a mean-field microkinetic model on r2SCAN+rVV10//rev-vdW-DF2 (worse than guessing on published processes) predicts that thermal ALD of PtSi on Si-terminated PtSi(011) (axes b < a < c) from Pt(CH3)3Cp, then Si2Cl6, then H2 (doses: 10 Pa for 2 s then 100 Pa for 10 s then 100 Pa for 10 s, with 5 s purges) (remark: this model missed its lab check; the model has no sink for the precursor's carbon, so any that stays limits growth; saturation is unsure, as dense layers rebuild the surface; self-limited growth, off the film's composition, with solid C favoured; not yet steady) has a net growth per cycle (GPC) of Pt at 400 °C of 0.72 atoms/nm² and a net growth per cycle (GPC) of Si at 400 °C of 0.00 atoms/nm².

rev-vdW-DF2 gives RhH(CO)₄(ads) → RhH(CO)₃(ads) + CO(ads) on Rh(111) (remark: this method missed its lab check; a bond is so stretched that an adsorbate may be little more than its pieces; the barrier may be far too high, as the path may not begin at the reactant's lowest pose; it probably has a faster way to split) an energy barrier for the surface reaction from the adsorbed initial state of 0.30 eV.